Calculated properties

BaCaRu2O8 (space group R-3) by PBEsol+DMFT → largest local d moment surviving at long times in the paramagnet 1.299 μB, maximum short-time (τ = 0) d-shell moment 1.968 μB